Simulation summary

formula	space group	functional	calculated Eg (incl. any SOC shift) − STH level depth [eV]
ordered RbSe0.5S0.5	P31m, trigonal	derived from HSE06, and from the study of self-trapping (r2SCAN+rVV10, with the carrier's self-interaction removed), with any spin-orbit correction	1.36
Y2O4	C2/m, monoclinic	derived from HSE06, and from the study of self-trapping (r2SCAN, with the carrier's self-interaction removed), with any spin-orbit correction	3.66
TeO2	P2_12_12_1, orthorhombic	derived from HSE06, and from the study of self-trapping (r2SCAN+rVV10, with the carrier's self-interaction removed), with any spin-orbit correction	3.07
sodium zinc tin sulfide Na2ZnSnS4	Pc, monoclinic	derived from HSE06, and from the study of self-trapping (r2SCAN, with the carrier's self-interaction removed), with any spin-orbit correction	2.29
BeO	F-43m	derived from HSE06, and from the study of self-trapping (r2SCAN, with the carrier's self-interaction removed), with any spin-orbit correction	6.26
Ga4Al2O9	C2/m	derived from HSE06, and from the study of self-trapping (r2SCAN, with the carrier's self-interaction removed), with any spin-orbit correction	2.82
NaGe2N3	Cmc2_1, orthorhombic	derived from HSE06, and from the study of self-trapping (r2SCAN, with the carrier's self-interaction removed), with any spin-orbit correction	2.84
K10O3I4	I4/mmm, tetragonal	derived from HSE06, and from the study of self-trapping (r2SCAN, with the carrier's self-interaction removed), with any spin-orbit correction	1.45